DFT (r2SCAN) run on Sc3NiSi3 in No. 12, neutral V_Sc, Sc-rich chemical potentials, position 4i, (x, y, z) = (0.24, 0, 0.23) finished: E_f (unrelaxed) = 3.60 eV, net magnetic moment change Δμ = 0.0 Bohr magnetons
DFT (r2SCAN) run on Ni5O4(AsO4)2 in C2/m finished: average volume per atom = 10.5 Å³ per atom
r2SCAN+rVV10 run on SrAg2SiSe4(010) surface in No. 23, terminated by 2 Se, with SrAg2Si beneath, from the bulk band edges finished: VBM depth below vacuum = 4.64 eV
DFT (r2SCAN) run on YSc3O6(10-1) surface in No. 11, terminated by 2 O, with Y beneath, from the bulk band edges finished: conduction band minimum below the vacuum level = 2.05 eV
DFT (r2SCAN) run on Sc3Ru3Ge2B in P-62m, (11-20) surface, ending in 2 Ru over Ge2B finished: WF = 4.57 eV
DFT (r2SCAN) run on LaAu2In2(001) surface in No. 139, Au-terminated, with La beneath finished: WF = 4.03 eV
r2SCAN+rVV10 with HSE06 band edges run on zinc blende CdTe in No. 216, Ni_Cd, at the chemical potential limit most favorable to the defect (remark: further charges may be stable) finished: formation energy at the VBM for charge state +1 = 0.95 eV, formation energy at the VBM for charge state 0 = 0.83 eV, formation energy at the VBM for charge state -1 = 1.99 eV, formation energy at the VBM for charge state -2 = 4.11 eV
r2SCAN+rVV10 with HSE06 band edges run on MgHgCd2S4 in No. 121, Cd_Hg, at the chemical potential limit most favorable to the defect finished: formation energy with the Fermi level at midgap = -0.10 eV
r2SCAN with HSE06 band edges run on rock salt AlN, H_i, at the chemical potential limit most favorable to the defect finished: formation energy with the Fermi level at midgap = 4.05 eV
r2SCAN with HSE06 band edges run on K2LiGaF6 in No. 225, O_F finished: luminescence band width at room temperature for capture of a hole by the defect with charge -1 = 0.81 eV
r2SCAN with HSE06 band edges run on Cs3LiTi7O16 in P1, Al on Ti's site, site 1a at 0.2 0.1 0.62 finished: trap level Et − Ev (0/-1) = 1.05 eV, trap depth Ec − Et (0/-1) = 3.51 eV
hybrid DFT (HSE06) run on ordered Hf0.5Zr0.5O2 in No. 7, La_Zr–W_Hf complex, ordered alloy (remark: some electrons of La_Zr–W_Hf(-4) may be the host's own; some electrons of La_Zr–W_Hf(-5) may be the host's own; La_Zr–W_Hf(-5) may not be converged) finished: trap level Et − Ev (-4/-5) = 5.49 eV, trap depth Ec − Et (-4/-5) = 0.10 eV